DFT results

bixbyite In2O3 (Ia-3), Si on In's site next to Zn on In's site, charge 0, C1 symmetry, local vibrational mode: the 4th highest of 4 found about its light atoms, mainly a stretch of O-Si / DFT (r2SCAN) (remark: the structure may be metastable in r2SCAN) / fractional contribution to the kinetic energy of the mode from one oxygen atom located 1.70 Å from the defect silicon 0.44 / fraction of the mode's kinetic energy localized on the defect's Si atom 0.21 / fractional contribution to the kinetic energy of the mode from one oxygen atom located 1.66 Å from the defect silicon 0.11 / mode KE fraction on one nearby O 0.10 / fractional contribution to the kinetic energy of the mode from one oxygen atom located 1.69 Å from the defect silicon 0.04 / vibration angle of the defect's Si atom from a ⟨111⟩ direction 16 deg
Si2N2O (Cmc2_1), Cr_Si, charge 0, spin 1, about C1 symmetry, nucleus: Cr with 1 O at 1.73 Å and 3 N at 1.82 to 1.84 Å, part of the defect and with the most spin / r2SCAN on HSE06 geometries / Voronoi spin population of the atom 1.853 electrons